tetragonal Pd$_{5}$Sr$_{2}$P$_{2}$ in #123, Ba substituting for Sr (Ba$_{Sr}$) (16-fold site), 1/8 substitution by r²SCAN → substitutional energy 0.63 eV
Sr2AlBiO6 in I4/m, (100) surface, 5.6 Å film by HSE → computed minimum direct band gap 2.567 eV
kesterite Cu2ZnGeS4 in I-4, In substituting for Cu (site 1 of 2), 1 in 8 by GGA-PBEsol → computed occupied-unoccupied gap 0.000 eV
monoclinic Zn$_{4}$Au$_{2}$Zr$_{3}$ in #12, (001) slab, thickness t = 14.0 Å by r²SCAN → work function Φ 4.21 eV
tetragonal NiPt$_{9}$Mg$_{2}$ in #123, neutral Pt-on-Mg antisite defect (Pt$_{Mg}$), 48-atom supercell by GGA-PBEsol → average DOS within approximately ±0.4 eV of the Fermi level 1.026 states/eV per atom, spin polarization around the Fermi energy -2.20 %, highest spin magnetic moment among all atomic sites 0.427 μ_B
IrPdCuGa in F-43m, (110) surface, 6.3 Å film by r²SCAN → work function Φ 5.01 eV
VPt3Zn2 in P4/mmm, (101) surface, 10.7 Å film by r²SCAN+SOC (remark: doubtful: the cell, or its vacuum, may be too small for this result) → surface energy σ 1.99 J/m^2
NdScO3 in Pnma by HSE → magnetic moment 0.60 μB per atom
trigonal Pt$_{3}$HfSe$_{8}$ in #164 by DFT-LDA → average DOS within approximately ±0.4 eV of the Fermi level 0.210 states/eV per atom
FeReP, (010)-oriented film, with a thickness of about 8 Å by HSE (remark: doubtful) → work function Φ 4.76 eV
SrBa$_{2}$S$_{3}$, (100)-oriented film, ~11 Å thick ({110} of the parent cubic lattice), outermost Ba replaced by Pb by HISS → computed band gap 1.81 eV
trigonal Ca$_{2}$BaP$_{2}$ in #164 by r²SCAN → unit-cell edge length a 4.771 angstrom, cell length c 7.852 angstrom, density ρ 2.997 g/cm³, mean nearest-neighbour (NN) spacing 2.982 angstrom, average distance between Ba and its 6 nearest neighbours 3.422 angstrom
orthorhombic Ir$_{2}$SrB$_{2}$ in #70 by GGA-PBEsol → average DOS within approximately ±0.4 eV of the Fermi level 0.193 states/eV per atom
tetragonal AgAu$_{4}$Mn in #123, (101) slab, thickness t = 12.5 Å by GGA-PBEsol (remark: not the ground state; doubtful) → spin polarization around the Fermi energy -23.43 %
monoclinic Pt$_{8}$La$_{2}$P in #8, neutral vacancy on the Pt sublattice (V$_{Pt}$) (site 1 of 5), 33-atom supercell by GGA-PBEsol → average DOS within approximately ±0.4 eV of the Fermi level 0.462 states/eV per atom
RuSeTe in P21/c, (001) surface, 12.3 Å film by HSE → surface energy σ 0.83 J/m^2
InBi in Pmmn, (010) surface, 16.9 Å film by DFT-LDA (remark: doubtful: it includes the strain energy of another functional's geometry) → surface energy σ 0.52 J/m^2
triclinic Al$_{3}$Ga$_{3}$InSb$_{7}$ in #1 by N12 → computed widest band gap in the vicinity of the Fermi level 0.327 eV, computed occupied-unoccupied gap 0.327 eV
Pb$_{2}$SSe, free-standing 2D crystal by GGA-PBEsol (remark: doubtful) → E$_{vac}$ − E$_{CBM}$ 3.07 eV
tetragonal In$_{5}$Rh in #140, neutral Rh self-interstitial (Rh$_{i}$), 24-atom supercell by r²SCAN → average DOS within approximately ±0.4 eV of the Fermi level 0.349 states/eV per atom
cubic ZrSe$_{2}$ (zirconium(IV) selenide) in #227 by PET-OMAD-S (machine-learned potential) → bulk modulus K 38 GPa
monoclinic Ti$_{3}$HfGe$_{2}$Si$_{6}$ in #5, Sb substituting for Ge (Sb$_{Ge}$) (10-fold site), 1/6 substitution by DFT-LDA (remark: doubtful: it includes the strain energy of another functional's geometry) → substitutional energy 0.85 eV
hexagonal CoCsF$_{3}$ in #194, (11$\bar{2}$0) slab, thickness t = 6.2 Å by HSE → magnetic moment 0.60 μB per atom
HfPd3 in R-3m, (0001) surface, 4.6 Å film by r²SCAN → surface energy σ 1.73 J/m^2
tetragonal Zn$_{2}$Cd$_{3}$SeTe$_{4}$ in #119 by GGA-PBEsol → electron effective mass m* 0.06 m_e
YbAu2 in I4/mmm, (110) surface, 7.8 Å film by r²SCAN → surface energy σ 0.80 J/m^2
rhombohedral Ru$_{2}$La$_{3}$ in #167, neutral vacancy on the La sublattice (V$_{La}$), in the lanthanum-rich limit, using a cell of 30 atoms by r²SCAN (remark: doubtful) → defect formation energy 2.45 eV
orthorhombic AgScSrSSe$_{2}$ in #63 by r²SCAN → electron effective mass m* 0.75 m_e
trigonal Nb$_{4}$Ta$_{4}$CN$_{3}$ in #156, neutral O interstitial (O$_{i}$), 48-atom supercell by r²SCAN → maximum displacement of a host atom from its unrelaxed position 0.103 angstrom
tetragonal CuSr$_{2}$O$_{2}$ClI in #107, neutral vacancy on the I sublattice (V$_{I}$), 35-atom supercell by HSE → average DOS within approximately ±0.4 eV of the Fermi level 0.077 states/eV per atom
tetragonal SnPb$_{4}$SSe$_{4}$ in #87, (100) slab, thickness t = 9.5 Å by N12-SX → computed minimum direct band gap 1.511 eV
orthorhombic MoSSe in #58, free-standing 2D crystal, 3L by HISS+SOC → ionization potential 5.83 eV